Boltzmann equation in r²SCAN run on Ba₄AlVO₈ (space group No. 7), temperature: 300 finished: orientation-averaged phonon thermal conductivity at room temperature from r²SCAN Boltzmann transport calculations = 0.89 W/m·K, worst-direction phonon thermal conductivity kph at room temperature (Boltzmann transport, r2SCAN) = 0.73 W/m·K, κL,max/κL,min at room temperature (r2SCAN, BTE) = 1.53, mean phonon Γ/ω (r2SCAN, 300 K) = 5.0 %, relative coherence contribution to the lattice thermal conductivity at room temperature (BTE, r2SCAN) = 37.07 %
r2SCAN run on YGa (space group No. 63) finished: largest site-resolved magnetic moment = 0.10 Bohr magnetons, μ0M = 0.06 T, absolute value of the spin polarization at EF = 42 %, FM stabilisation energy against the most favourable competing order = 11 meV per magnetic atom
Boltzmann equation in r²SCAN+U run on FeSbO₄ (iron antimonate) (space group No. 14) finished: coherence fraction κC/κL at room temperature (r2SCAN+U, BTE) = 1.74 %, mean relative phonon linewidth at room temperature (BTE, r2SCAN+U) = 1.16 %
r2SCAN run on Ta₃V₂WC (space group No. 227) finished: mean linear thermal expansion coefficient at room temperature within the full quasi-harmonic approximation (r2SCAN) = 5.3 ×10⁻⁶ K⁻¹, proportion of the positive part of the thermal expansion coefficient α at room temperature cancelled by phonons with Grüneisen parameter γ < 0, from the r2SCAN functional = 0.00 %